Crystal & Symmetry & Theory & Result \\
\hline
beta-GeSe2 & P21/c & r2SCAN+rVV10 & Ge 4s orbital occupancy per atom 1.3; normalized first moment of the occupied Ge 4s projected density of states about the VBM -9.28 eV; Ge 4p orbital occupancy per atom 2.2; Se 4p orbital occupancy per atom 4.3; normalized first moment of the occupied Se 4p projected density of states about the VBM -2.11 eV \\
monoclinic Zr₂TaSe₆ & C2/m, monoclinic & r2SCAN+rVV10 & Zr 4d orbital occupancy per atom 2.8; Ta 5d orbital occupancy per atom 3.7; Se 4p orbital occupancy per atom 4.4; centroid of the occupied Se 4p PDOS (EF = 0) -3.36 eV \\